Computed values

- Mn$_2$Au$_3$Al [#99]: optB88-vdW magnetic moment per atom 1.3 Bohr magnetons per atom